DFT results

Mo₂NbTa (Fm3̄m) was studied in r2SCAN, where its colour CIELAB (L*) equals 77, its colour CIELAB (a*) equals 3, its colour CIELAB (b*) equals -1 and its colour CIELAB (C*) equals 3. TaNiB (Cmcm) was studied in r2SCAN, where its states at the Fermi level per eV per atom of its element (Ta 5d) equals 0.43, its states at the Fermi level per eV per atom of its element (Ni 3d) equals 0.44 and its states at the Fermi level per eV per atom of its element (B 2p) equals 0.054. Co₂FeZr (R3̄m) was studied in r2SCAN, where its log moment slope with log volume equals 1.21 and its hydrostatic bulk modulus equals 153 GPa. GaTi₅Te₂ (I4/mcm) was studied in r2SCAN, where its volume equals 18 Å³/atom. Within r2SCAN+rVV10, UBa₂RbS₅ (Immm) is found to have a nearest neighbours (U–S) of 2.57 Å, a nearest neighbours (Ba–S) of 3.08 Å and a nearest neighbours (Rb–S) of 3.79 Å. Within r2SCAN+rVV10, Ca₂RbCsAs₂ (P4mm) is found to have a nearest neighbours (Ca–As) of 2.95 Å, a nearest neighbours (Cs–As) of 3.58 Å and a nearest neighbours (Rb–As) of 3.59 Å. Within r2SCAN, SnAgCaSr (F4̄3m) is found to have a nearest neighbours (Ca–Ag) of 3.35 Å, a nearest neighbours (Sr–Ag) of 3.35 Å and a nearest neighbours (Sr–Sn) of 3.35 Å. CrAlCa₂O₅ (Ima2) was studied in r2SCAN+U, where its field gradient Vzz (Ca) equals 2.47 ×10²¹ V/m², its field gradient's asymmetry (Ca) equals 0.92, its quadrupole coupling size (Ca) equals 2.44 MHz, its highest NQR line (Ca) equals 0.475 MHz, its field gradient Vzz (Al) equals -2.41 ×10²¹ V/m² and its field gradient's asymmetry (Al) equals 0.10. Within r2SCAN, Ca₇GeN₆ (Pbcn) is found to have a gap slope with pressure of 53.7 meV/GPa, a calculated gap slope with log volume of -4.49 eV, a calculated least direct gap slope with log volume of -4.51 eV and a hydrostatic bulk modulus of 83.6 GPa. BaLaPd2 (P21/m) was studied in r2SCAN, where its interband ε2 (0.5 eV) equals 31, its interband ε2 (0.75 eV) equals 19, its interband ε2 (1 eV) equals 14, its interband ε2 (1.25 eV) equals 19, its interband ε2 (1.5 eV) equals 15 and its interband ε2 (2 eV) equals 13. BaTeSe₄ (C2/c) was studied in HSE06, where its calculated band gap equals 0.0 eV. Within r2SCAN+U, Sr2La2CuMnO8 (C2/m) is found to have a formation energy of -2.8 eV/atom. Within r2SCAN+rVV10, ZnTl₂RbBr₅ (I4/mcm) is found to have an electrons per atom (filled shells, Rb 4p) of 6.0, a band centre from the valence band top (filled shells, Rb 4p) of -9.60 eV, an electrons per atom (filled shells, Tl 6s) of 1.9, a band centre from the valence band top (filled shells, Tl 6s) of -3.46 eV, an electrons per atom (filled shells, Tl 6p) of 0.8 and an electrons per atom (filled shells, Zn 3d) of 10. Within r2SCAN+U, YMn₃B₄O₁₂ (R3) is found to have a mean spins with what they induce (Mn) of 4 μB. Within r2SCAN, sodalite-type Al₃Li₄Ge₃O₁₂Br is found to have a r2SCAN gap without the coupling of 4.48 eV. In₂NiPbO₆ (R3) was studied in r2SCAN+U, where its mean Bader charge (Pb) equals 2.07 e, its mean Bader charge (Ni) equals 1.36 e, its mean Bader charge (In) equals 1.96 e and its mean Bader charge (O) equals -1.22 e. SnAgNa₂Cl₆ (R3) was studied in r2SCAN+rVV10, where its daylight through a 10 nm film equals 95 %, its width of hyperbolic range equals 0.15 eV and its mean interband ε2 from 800 to 2500 nm equals 0.04. Within r2SCAN, SnCu₂Y₂ (Cmmm) is found to have a permittivity at 633 nm (ε1) of -1.3 and a permittivity at 633 nm (ε2) of 12. SnRbP₂S₇ (C2) was studied in r2SCAN+rVV10, where its field gradient Vzz (P) equals 3.41 ×10²¹ V/m² and its field gradient's asymmetry (P) equals 0.31. Mn3Ga2O8 (C2/m) was studied in r2SCAN+U, where its hole mass (at 18° from the normal to the ab plane) equals 1.2 m_e, its hole mass (at 18° from a) equals 6.1 m_e and its hole mass (along b) equals 12 m_e. AlGa₅ (I4/mcm) was studied in r2SCAN, where its nearest neighbours (Ga–Ga) equals 2.63 Å and its nearest neighbours (Ga–Al) equals 2.73 Å. GaIrHf₂ (P2₁/m) was studied in r2SCAN, where its interband ε2 (0.5 eV) equals 55, its interband ε2 (0.75 eV) equals 41, its interband ε2 (1 eV) equals 34, its interband ε2 (1.25 eV) equals 29, its interband ε2 (1.5 eV) equals 22 and its interband ε2 (2 eV) equals 19. α-BeI2 (Ibam) was studied in r2SCAN+rVV10 shifted to the HSE06 gap, where its refractive index at 589 nm (along a) equals 2.01, its refractive index at 589 nm (along b) equals 2.02 and its refractive index at 589 nm (along c) equals 2.09. In the lab, it shows a refractive index of 1.988 (orthorhombic, at 589 nm, greatest principal value) and a refractive index of 1.954 (orthorhombic, at 589 nm, middle principal value). calcium-intercalated graphite (CaC₆) was studied in r2SCAN, where its mean Bader basin volume (Ca) equals 15.4 Å³ and its mean Bader basin volume (C) equals 9.5 Å³. Within r2SCAN, AlPd₁₂Mn₃ (P4/mmm) is found to have a resistivity times mean free path along worst axis of 11.1 ×10⁻¹⁶ Ω m² and a spin polarisation of current of 20 %. Zn₃Co (P6₃/mmc) was studied in r2SCAN, where its field gradient Vzz (Co) equals -1.71 ×10²¹ V/m², its field gradient's asymmetry (Co) equals 0.00, its quadrupole coupling size (Co) equals 17.3 MHz, its highest NQR line (Co) equals 3.72 MHz, its field gradient Vzz (Zn) equals 2.47 ×10²¹ V/m² and its field gradient's asymmetry (Zn) equals 0.23. TaNb2Mo2 (Cmcm) was studied in r2SCAN, where its absorption of a small sphere in water (400 to 700 nm) equals 12 μm²/μm³ and its absorption of a small sphere in water (700 to 1350 nm) equals 4.2 μm²/μm³. In₆ZnMg₅ (Immm) was studied in r2SCAN, where its mean Bader basin volume (Mg) equals 8.0 Å³, its mean Bader basin volume (Zn) equals 22.1 Å³ and its mean Bader basin volume (In) equals 34.1 Å³. Within r2SCAN+rVV10, TlCu2AsCl6 (R-3) is found to have an energy above hull of 94 meV/atom, a cohesive energy of 2.93 eV/atom, a density of 4.00 g/cm³ and a formation energy with spin-orbit coupling of -0.757 eV/atom. RuY₃Si₂ (Pnma) was studied in r2SCAN, where its electrons per atom (filled shells, Y 4d) equals 2.0, its band centre from the Fermi level (filled shells, Y 4d) equals -1.97 eV, its electrons per atom (filled shells, Ru 4d) equals 7.5, its band centre from the Fermi level (filled shells, Ru 4d) equals -2.24 eV, its electrons per atom (filled shells, Si 3p) equals 3.1 and its band centre from the Fermi level (filled shells, Si 3p) equals -2.33 eV. Within r2SCAN, AuTiZr₂N (P4/mmm) is found to have a magnetic moment of 0.0 μB/atom. Within HSE06, YbBO3 (R-3c) is found to have a calculated band gap of 4.5 eV.